DFT results

- perovskite (SrHfO3)_8 cell with 1 O missing and In occupying 2 of the Hf positions, minimum-energy configuration among those sampled, fully optimized, Pm symmetry, a ≤ b ≤ c in pseudocubic notation, monodomain, clamped-cell response at 0 K: LDA (remark: not checked against measurements) dielectric constant along a between fields of ±1 MV/cm 25.8, P_a(1 MV/cm) − P_a(0) 2.20 μC cm⁻², a-axis stored energy density U at 1 MV/cm 1.10 J/cm³
- anatase-phase TiO2 with 1 Bi substituted for Ti and 1 H inserted interstitially in a cell of 16 formula units, lowest-energy ordering among those searched, stress-free, space group Pm, ideal anatase axes with a ≤ b, single domain at 0 K, strain fixed: LDA (remark: the same calculation in r2SCAN+rVV10 missed its lab check) effective dielectric constant along the b axis over a ±1 MV/cm field range 48.2, electric-field-induced polarisation in the b direction under 1 MV/cm 4.18 μC cm⁻², energy stored per unit volume in a 1 MV/cm field parallel to b 2.07 J/cm³
- anatase-structured TiO2–SiO2 ordered as a (100) superlattice, 2 and 2 cation planes in turn, stress-free, space group P2/m, the ideal anatase cell's axes, single domain at 0 K and fixed strain: LDA (remark: the same calculation in r2SCAN+rVV10 missed its lab check) dielectric constant κ normal to the layers, averaged over the field range ±1 MV/cm 11.7, change in cross-plane polarization from 0 to 1 MV/cm 0.95 μC cm⁻², volumetric energy density on charging to 1 MV cm⁻¹ perpendicular to the layer planes 0.48 J/cm³
- Ruddlesden-Popper-type Ca4Zr3O10, (001) film at +2% biaxial strain, space group Pc, the ideal Ruddlesden-Popper cell's axes a ≤ b, single domain at 0 K and fixed strain: r²SCAN+rVV10 with PBEsol's Born charges and ε∞ (remark: not checked against measurements; the Ruddlesden-Popper cell can't hold tilts that may lower it) secant permittivity along the film normal between ±1 MV/cm 22.2, polarisation response to a 1 MV/cm field normal to the film, in the less polarisable sense 1.85 μC cm⁻², electrostatic energy density stored at 1 MV/cm in the dielectrically stiffer direction along the film normal 0.92 J/cm³
- perovskite cell of 8 BaZrO3 units with 1 of its zirconium atoms replaced by cerium, R-3 symmetry, cell clamped at its zero-stress size and shape, pseudocubic a ≤ b ≤ c, single domain, T = 0 K: r²SCAN+rVV10 with PBEsol's Born charges and ε∞ (remark: not checked against measurements) differential permittivity along c averaged over fields from −1 to +1 MV/cm 47.6, P_ind along c (E = 1 MV/cm) 4.12 μC cm⁻², stored energy density ∫E dP from 0 to 1 MV/cm along c 2.05 J/cm³
- perovskite cell of 8 BaZrO3 units with 2 of its zirconium atoms replaced by tin, one stress-free quasi-random supercell, space group: P4/mmm, pseudocubic axes: a ≤ b ≤ c, single domain, temperature: 0 K, strain: fixed: r²SCAN+rVV10 with PBEsol's Born charges and ε∞ (remark: not checked against measurements; its symmetry isn't settled) differential permittivity along c averaged over fields from −1 to +1 MV/cm 38.3, P_ind along c (E = 1 MV/cm) 3.31 μC cm⁻², stored energy density ∫E dP from 0 to 1 MV/cm along c 1.66 J/cm³
- Na/Nb co-doped BaTiO3 perovskite (4 Na replacing Ba and 4 Nb replacing Ti per 8 f.u.), single SQS cell, no applied stress, space group Cc, pseudocubic a ≤ b ≤ c, one domain, 0 K, clamped lattice: PBEsol (remark: the same calculation in r2SCAN+rVV10 missed its lab check; seems to include a switch that may be irreversible; the cell is polar, so this may be a frozen ferroelectric's response) dielectric constant along a between fields of ±1 MV/cm 231, change in a-axis polarization from 0 to 1 MV/cm for the field polarity with the smaller response 7.42 μC cm⁻², energy storage density at 1 MV/cm along the a axis, in the stiffer sense 3.35 J/cm³, a-axis polarisation induced by a field of 1 MV/cm in the more polarisable sense 33.39 μC cm⁻², energy stored per unit volume at 1 MV/cm along a, in the more easily polarised sense 10.07 J/cm³
- perovskite BaTiO3 with 1 Ca for Ba and 1 Hf for Ti in 8 formula units, one quasi-random cell, stress-free, space group R3m, pseudocubic axes a ≤ b ≤ c, single domain at 0 K and fixed strain: LDA (remark: the same calculation in r2SCAN+rVV10 missed its lab check; the field probably drives it into or near another form; the cell is polar, so this may be a frozen ferroelectric's response) differential permittivity along c averaged over fields from −1 to +1 MV/cm 107, induced polarization P_ind at E = 1 MV/cm (along c, stiffer polarity) 5.53 μC cm⁻², electrostatic energy density stored under a c-axis field of 1 MV/cm in the stiffer sense 2.59 J/cm³, field-induced polarization at 1 MV/cm along c (softer field polarity) 13.24 μC cm⁻², energy storage density at 1 MV/cm in the softer direction along the c axis 8.57 J/cm³
- (Ga, Ta) co-doped BaZrO3 perovskite (1 Ga and 1 Ta on Zr sites per 8 f.u.), lowest-energy arrangement found, stress-free, space group P4/m, pseudocubic axes with a ≤ b ≤ c, single domain at 0 K, clamped strain: r²SCAN+rVV10 with PBEsol's Born charges and ε∞ (remark: not checked against measurements; its symmetry isn't settled) dielectric constant along a between fields of ±1 MV/cm 48.7, P_a(1 MV/cm) − P_a(0) 4.23 μC cm⁻², a-axis stored energy density U at 1 MV/cm 2.11 J/cm³
- Ruddlesden-Popper Ba4Hf3O10, (001) film at +2% biaxial strain, space group Cmce, the ideal Ruddlesden-Popper cell's axes a ≤ b, single domain at 0 K and fixed strain: PBEsol (remark: not checked against measurements; functionals give different space groups) secant permittivity along the film normal between ±1 MV/cm 23.3, induced out-of-plane polarisation at a field of 1 MV/cm 1.97 μC cm⁻², ESD (1 MV/cm, field normal to film) 0.99 J/cm³